First-principles data

r2SCAN + T-matrix and Boltzmann transport predicts that substitutional Nb on the Ga site in rhombohedral indium gallium zinc oxide (ZnInGaO<sub>4</sub>) (R3m, no. 160) (modeled as ordered, q = +2 defects at 1E20/cm³, no phonon scattering by electrons or holes) (remark: this method missed its lab check on dopants that give free carriers; the defect's scattering is probably a little low; the real, disordered material conducts heat much less well) has a phonon thermal conductivity normal to the c-axis at 300 K of 23.9 W/mK and a lattice contribution to the thermal conductivity in the c direction at 300 K of 18.4 W/mK.

HSE06-D3//r2SCAN+rVV10 gives octafluorocyclobutane adsorbed on α-quartz SiO2(0001) with 9.7 geminal silanols per nm² (not dissociated, surface concentration 0.70E14 cm-2) (remark: the same calculation in r2SCAN+rVV10 missed its lab check) an E<sub>slab</sub>+ads − E<sub>slab</sub> − E<sub>ads</sub>,free of -0.24 eV.